formula & symmetry & system & functional & remark & substitution energy [eV] \\
\hline
HgZn₂Te₃ (mercury zinc telluride) & Cc, No. 9 & In_Zn center (site 2 of 2), 1 in 12 & MACE-MPA-0 (machine-learned potential) & - & 0.59 \\
chalcopyrite MgSiP₂ & - & Sr_Mg center, 1 in 10 & MACE-MPA-0+D3(BJ) (machine-learned potential) & - & 0.01 \\
Nb3Te & Pm-3n & Mg substituting for Nb, 1 in 24 & DFT-PBEsol & - & 1.57 \\
SnGe₅ (tin germanide) & Cm, No. 8 & In_Sn center, 1 in 6 & PET-OMat-S+D3(BJ) (machine-learned potential) & - & 0.40 \\
LiSrP & P-6m2 & Bi substituting for Sr, 1 in 8 & DFT-r2SCAN & - & 2.80 \\
RuRhAl2 & Fm-3m & Ni substituting for Rh, 1 in 8 & PET-OMat-S (machine-learned potential) & - & 0.73 \\
Hf₃Te₂ (hafnium telluride) & I4/mmm, No. 139 & Gd_Hf center (10-fold site), 1 in 15 & rVV10 & - & 0.71 \\
Zn2SiO4 & R-3 & Mg substituting for Zn (site 2 of 2), 1 in 12 & DFT-PBEsol & - & -2.67 \\
SrMgRh₂Ge₂ (strontium magnesium rhodium germanide) & P4mm, No. 99 & Sn_Ge center (site 1 of 2), 1 in 8 & DFT-PBEsol & - & 0.34 \\
RbC₂N₂I₃ & Pmmn, No. 59 & Te_I center (1-fold site), 1 in 12 & DFT (LDA) & doubtful: it includes the strain energy of another functional's geometry & 1.57 \\
rhombohedral BiFeO3 & R3c & Sb substituting for Fe, 1 in 8 & DFT-PBEsol & doubtful & 1.01 \\
MgSn3 & I4/mmm & Ga substituting for Sn (site 2 of 2), 1 in 24 & BEEF-vdW & doubtful: it includes the strain energy of another functional's geometry & -0.13 \\
BaLa₂ZnS₅ (barium lanthanum zinc sulfide) & I4/mcm, No. 140 & Sr_La center, 1 in 8 & SevenNet-l3i5 (machine-learned potential) & - & 1.02 \\
alpha-FeSi₂ & - & Sc_Fe center, 1 in 8 & MACE-MPA-0 (machine-learned potential) & - & 2.02 \\
Ca₃LaTi₄O₁₂ (calcium lanthanum titanium oxide) & Pm, No. 6 & Hf_Ti center (site 2 of 2), 1 in 8 & r2SCAN+D3(BJ)-ATM & doubtful: it includes the strain energy of another functional's geometry & -0.55 \\
Yb₃Si₅ (ytterbium silicide) & P31m, No. 157 & Sn_Si center (3-fold site), 1 in 15 & mBEEF & doubtful: it includes the strain energy of another functional's geometry & -0.21 \\
IrB (iridium boride) & P6₃/mmc, No. 194 & Al_B center, 1 in 16 & DFT-PBEsol & - & 1.06 \\
ferroelectric RDP (RbH₂PO₄) & - & F_O center (next to 1 H and 1 P), 1 in 16 & SevenNet-l3i5 (machine-learned potential) & - & 0.62 \\
MnCo2Ge & Fm-3m & Pt substituting for Mn, 1 in 8 & optB86b-vdW & doubtful: it includes the strain energy of another functional's geometry & 1.06 \\
anatase TiO2 & I41/amd & P substituting for O, 1 in 20 & r2SCAN+rVV10 & doubtful: it includes the strain energy of another functional's geometry & 7.50 \\
Ca-Mg-Y compound CaMg₈Y₃ & P3m1, No. 156 & Ti_Y center (next to 3 Ca, 12 Mg and 1 Y), 1 in 9 & PET-OMat-S (machine-learned potential) & - & 1.57 \\
Ti-Ni-Cu-Zn compound TiNiCuZn & F-43m, No. 216 & Fe_Cu center, 1 in 8 & DFT-r2SCAN & - & 0.14 \\
CuSeO₄ & C2/c, No. 15 & Ta_Se center, 1 in 6 & r2SCAN+D3(BJ)-ATM & - & -5.73 \\
RhPt3 & P4/mmm & Cu substituting for Pt (site 1 of 2), under +2.4% of biaxial strain in the (001) plane, 1 in 24 & PET-OMat-S (machine-learned potential) & - & -0.22 \\
A15 Nb₃Si & - & Ni_Nb center, 1 in 24 & DFT-r2SCAN & - & 0.02 \\
CdI2-type ZrTe₂ & - & K_Zr center, 1 in 9 & DFT-HSE06 & doubtful: it includes the strain energy of another functional's geometry & 4.01 \\
TaPd & P4/nmm & Cd substituting for Ta, 1 in 16 & DFT-PBEsol & - & 0.82 \\
Ga₄BAs₅ & I-4, No. 82 & Bi_As center (next to 4 Ga), 1 in 15 & PET-OMAD-S (machine-learned potential) & - & 1.32 \\
ordered Hf₁.₅Zr₀.₅Rh & P4mm, No. 99 & Ta_Hf center (next to 5 Hf, 4 Rh and 4 Zr), 1 in 12 & r2SCAN+SOC & doubtful: it includes the strain energy of another functional's geometry & 0.45 \\
LT-PtTiGe & - & Rh_Ti center, 1 in 8 & DFT-HSE06 & doubtful: it includes the strain energy of another functional's geometry & 3.93 \\
Zr-Ni-In compound ZrNi₄In & F-43m, No. 216 & Au_Ni center, 1 in 16 & r2SCAN+rVV10 & - & 0.47 \\
monoclinic TaBiBa₂O₆ & - & Li_Bi center, 1 in 4 & r2SCAN+rVV10 & - & -0.35 \\